Ni4Co6Li in P-3m1, trigonal / r²SCAN / shear modulus: 76 GPa / elastic modulus (E): 198 GPa
indium monoselenide (InSe) in Pnnm, orthorhombic / HSE06 / computed Eg (direct): 1.87 eV / computed band gap including spin-orbit coupling: 1.16 eV [observed: InSe (phase not stated): band gap = 1.19 eV (single crystal, 293 K); InSe (rhombohedral, R3m): smallest direct gap = 1.35 eV]
Mg2CdS3 in Cmc21 / HSE06 / net spin moment: 0.0 μ_B/atom
Pd4GeP in Pnma, orthorhombic, (114) surface plane / RPBE / adsorption energy of atomic hydrogen at the GGA-RPBE level: -0.15 eV
Sc2CoSbI2 in P3m1, trigonal, (01-13) surface plane, spin polarization neglected / r2SCAN+rVV10 (remark: may be polar) / surface energy σ: 0.7 J/m2
tolbachite (cupric chloride) / HSE06+D3 / net spin moment: 0.0 μ_B/atom
Sn2AgRh5 in Pbam, orthorhombic / r²SCAN / E_form: -0.2 eV per atom
Ga15TiSn7IrO40 in P1 / r2SCANh / cell volume per atom: 12 A^3/atom
Mn4Sb2O9 in P3c1, trigonal / r2SCAN+U / net spin moment: 0.0 μ_B/atom
TlOHF2 in R3m, rhombohedral, (10-14) surface plane / r2SCAN+rVV10 / surface energy σ: 0.3 J/m2
Nb4YS8 in P63/mmc, hexagonal / r²SCAN (remark: the magnetic order is undecided) / net spin moment: 0.0 μ_B/atom
NbTaSi in P4/mbm, tetragonal / r²SCAN / computed E_gap: 0.0 eV